{"formula": "α-Ge₃N₄", "xc": "DFT-r2SCAN", "computed energy gap [eV]": 2.71}
{"formula": "C₈SiSn", "sg": "P1", "case": "P1 ordered phase, 80% dissimilar pairs", "xc": "DFT-r2SCAN", "remark": "doubtful: it includes the strain energy of another functional's geometry", "ΔE relative to the Cm configuration [meV/atom]": 17.48}
{"formula": "lithium niobite (LiNbO₂)", "case": "+1% biaxial (0001) strain at constant perpendicular cell length", "xc": "HSE06@PBE", "computed energy gap [eV]": 2.31}
{"formula": "IrCo7Si4", "sg": "Pmm2", "xc": "DFT-PBEsol", "ΔHf [eV per atom]": -0.45}
{"formula": "TaNBr", "sg": "P-3m1", "case": "+4.5% biaxial strain in the (0001) plane, other dimensions held", "xc": "DFT-PBE", "near-Fermi-level density of states (DOS, window half-width ≈ 0.4 eV) [states/eV per atom]": 0.555}
{"formula": "CrK₃NiO₄", "sg": "Cmcm", "xc": "PBE+U", "largest atomic spin magnetic moment [μB]": 2.860}
{"formula": "ZrNbSi2", "sg": "Pmmm", "xc": "DFT (LDA)", "near-Fermi-level density of states (DOS, window half-width ≈ 0.2 eV) [states/eV per atom]": 0.563, "avg. Fermi velocity vF [10⁵ m/s]": 5.138}
{"formula": "GeNiPdSi", "sg": "Pm", "xc": "RPBE", "remark": "doubtful: it includes the strain energy of another functional's geometry", "ΔHf [eV per atom]": -0.37}
{"formula": "FeGa₁₂Nd₄", "sg": "Im-3m", "xc": "DFT-PBE", "cell length a [Å]": 8.771}
{"formula": "GaInP₂", "sg": "P3m1", "xc": "DFT-PBE", "lowest optical-branch frequency at the BZ center (negative for an imaginary mode) [cm⁻¹]": 61.97}
{"formula": "Si₂TiW", "sg": "Pmc2₁", "xc": "LAK", "near-Fermi-level density of states (DOS, window half-width ≈ 0.2 eV) [states/eV per atom]": 0.644}
{"formula": "Sc2InGaS6", "sg": "Cm", "case": "+2% biaxial strain in the (001) plane, other dimensions held", "xc": "r2SCAN+rVV10", "electron effective mass [m_0]": 0.81}